Calculated properties

r2SCAN+U predicts that InFeO3 (R-3, #148) has a single-crystal elastic constant C15 of 10.8 GPa.
r2SCAN+U gives CoFe3Cr2(PO4)6 (R3) a single-crystal elastic constant C11 of 261 GPa, a single-crystal elastic constant C12 of 143 GPa, a single-crystal elastic constant C13 of 102 GPa, a single-crystal elastic constant C33 of 218 GPa, a single-crystal elastic constant C44 of 57.8 GPa and a single-crystal elastic constant C14 of 0.0 GPa.
DFT-r2SCAN predicts that MoMnAs2 (Pmn21) has a single-crystal elastic constant C44 of 101 GPa, a single-crystal elastic constant C55 of 80.1 GPa and a single-crystal elastic constant C66 of 118 GPa.
DFT-r2SCAN gives Pb2TeO5 (C2/c, #15) a single-crystal elastic constant C44 of 27.8 GPa, a single-crystal elastic constant C55 of 52.6 GPa, a single-crystal elastic constant C66 of 29.3 GPa, a single-crystal elastic constant C15 of -8.7 GPa, a single-crystal elastic constant C25 of 14.5 GPa and a single-crystal elastic constant C35 of -9.8 GPa.